Computed values

Compound & Symmetry & System & Functional & Remark & Result & experiment \\
\hline
Tl$_{2}$LaAcSe$_{3}$S & Pm & - & LAK & doubtful: it includes the strain energy of another functional's geometry & ΔE$_{f}$ -1.71 eV per atom & - \\
Ta4Mo3 & R-3m & on the lattice of V4Mo3 & PBEsol & - & near-Fermi-level density of states (DOS, window half-width ≈ 0.2 eV) 0.462 states/eV per atom & - \\
Mo$_{2}$NbC$_{2}$ & R-3m & - & r2SCAN & - & ΔE$_{f}$ -0.32 eV per atom & - \\
NiPt & R-3m & - & r2SCAN & - & net magnetization 0.56 Bohr magnetons per atom & NiPt (disordered, Fm-3m): saturation moment per atom 0.25 μB (disordered, vibrating sample magnetometer) \\
TiGe3C4 & R3m & - & PBEsol & - & C13 77.34 GPa; C33 376.3 GPa; C44 61.07 GPa; isotropic Poisson ratio (VRH) 0.268; longitudinal wave velocity of the polycrystalline aggregate 7.593 km s⁻¹; speed of sound (shear waves, polycrystal) 4.273 km s⁻¹ & - \\
ZrAl$_{2}$BaO$_{6}$ & P-3m1 & lattice fixed to that of PbAl$_{2}$ZrO$_{6}$ & HSE06 & - & calculated lowest direct band-gap energy E$_{dir}$ 3.873 eV & - \\
Ru$_{3}$WTa$_{4}$ & P4/mmm & - & mBEEF & - & ΔE$_{f}$ -0.32 eV per atom & - \\
NiIr$_{5}$ & P4/mmm & - & r2SCAN & - & volume 13.6 Å³ per atom & - \\
MgZn2HgTe4 & Pm & - & vdW-DF2 & doubtful: it includes the strain energy of another functional's geometry & ΔE$_{f}$ -0.42 eV per atom & - \\
Al$_{3}$Co$_{2}$Mg & P4/mmm & - & HSEsol & - & near-Fermi-level density of states (DOS, window half-width ≈ 0.2 eV) 0.273 states/eV per atom & - \\
W$_{8}$MoTa & P-1 & - & PBEsol & - & volume 15.8 Å³ per atom & - \\
Zn$_{4}$MgS$_{5}$ & I-4m2 & - & LDA & - & volume 19.3 Å³ per atom & - \\
BiGaTeSe & Cm & - & PBEsol & - & volume 27.4 Å³ per atom & - \\
Nb$_{2}$Ta$_{2}$CN & P-3m1 & - & HSE06 & - & B$_{0}$ 272 GPa & - \\
In$_{2}$AgAsS$_{2}$ & I-4m2 & P = 4 GPa & HSE06 & - & volume 24.5 Å³ per atom & - \\
BiCoMgK$_{3}$O$_{6}$ & C2 & - & PBEsol+SOC & - & largest atomic spin magnetic moment 2.579 μB; largest absolute orbital contribution to an atom's magnetic moment 0.257 μB & - \\